Computed values

SiO2-covered Si(001) (model #3), Si atom (bonded to 4 O at 1.60 to 1.65 Å; 4.8 Å from the defect's centre; 3.0 Å into the amorphous SiO2 from the interface) at interstitial H (charge +1; 4.8 Å into the amorphous SiO2 from the interface) in a stack
functional: HSE06 ΔSCF
remark: atoms' shifts narrowly missed their lab check; one small model of the interface; the frozen core made Si's shifts 12% too large in test molecules
core-level Si 2p binding-energy shift (relative to the same atom without the defect): 0.72 eV